Simulation summary

MgScCo4 in F-43m by PET-OMat-S (machine-learned potential) -> Poisson's ratio (Hill average) 0.341, longitudinal speed of sound in a polycrystal 5.324 km/s, transverse speed of sound in a polycrystal 2.619 km/s, elastic Debye temperature 367.9 K
Ga3AlP2As2 in Fmm2, +5.4% shear strain between [010] and [001] by WC -> energy relative to the unstrained cell 11.51 meV/atom, shear stress 3.084 GPa
FeIr7 in Fm-3m by HSE06 (remark: not the ground state) -> volume 14 Å³ per atom
Ag2In2SeS3 in C2 by TASK -> calculated smallest direct gap 1.489 eV
ZrNi6Al in P4/mmm, +3% biaxial strain in the (110) plane by PBEsol -> density of states within about 0.2 eV of the Fermi level 0.783 states/eV per atom, energy relative to the unstrained cell 22.31 meV/atom, mean in-plane stress, positive in tension 9.709 GPa
YMnIr2Al in I-4m2 by PBEsol (remark: not the ground state) -> transverse speed of sound in a polycrystal 1.783 km/s, elastic Debye temperature 231.7 K
RbCaSbI6 in P312 by HSE06 -> calculated smallest direct gap 3.277 eV
MgAuAgIn in F-43m by MACE-MPA-0 (machine-learned potential) -> energy of formation -0.3 eV per atom